DFT results

Q: What does SevenNet-0 (machine-learned potential) give for BaYB2O6 (R-3)?
A: The formation enthalpy is -2.80 eV/atom.

Q: What does optB86b-vdW give for Mo5W (No. 123) (using the Ta5W cell parameters)?
A: The N(E) within ~0.2 eV of E_F is 0.629 states/eV per atom.

Task: estimate the r2SCAN+rVV10 result for Sc2InN3 (No. 11) (remark: doubtful: it includes the strain energy of another functional's geometry).
Answer: formation enthalpy -1.51 eV/atom

Task: estimate the AM05 result for Mg5Hg3S8 (No. 156) (remark: doubtful: it includes the strain energy of another functional's geometry).
Answer: formation enthalpy -0.88 eV/atom

Q: What does PBE0+SOC give for RbIn4I5 (No. 87)?
A: The lowest ω_opt(Γ) (< 0 if imaginary) is 16.87 cm^-1.

Task: estimate the DFT-r2SCAN result for BaAlGaPo4 (No. 23).
Answer: average distance from Ga to its 4 nearest neighbors 2.747 Å

Q: What does DFT (LDA) give for La2BiSb (No. 123)?
A: The atomic volume is 33.7 Å3/atom.

Q: What does DFT-HSE06 give for half-Heusler ScRhTe (remark: without LO-TO splitting)?
A: The top zone-centre optical mode is 228 cm^-1.

Task: estimate the DFT-PBEsol result for Ga3AlN4 (I-42m) (-1.5% uniaxial strain along [001]).
Answer: E(ε) − E(0) 1.309 meV per atom and axial stress under uniaxial loading (tensile positive) -2.410 GPa

Task: estimate the DFT-PBEsol result for Au2Ga2TeSe3 (No. 5) (remark: doubtful: the gap is so narrow that the bands may be crossed or inverted).
Answer: computed band-gap energy 0.04 eV

Q: What does DFT (LDA) give for SiIn (No. 8) (using the SiSn cell parameters) (remark: doubtful)?
A: The N(E) within ~0.2 eV of E_F is 0.398 states/eV per atom.

Task: estimate the DFT-HSE06 result for Sc2Pd3Pt (R-3m).
Answer: computed band-gap energy 0.00 eV